Computed values

At the DFT-PBE level, Ge$_{2}$ZrTiO$_{6}$ in P4/mmm shows a volume per atom of 12.9 Å³/atom.
According to PET-OMAD-S (machine-learned potential), barium hafnium lead oxide (Ba$_{2}$HfPbO$_{6}$) in P4/mmm (-0.75% (001) biaxial strain) has a volume per atom of 14.9 Å³/atom.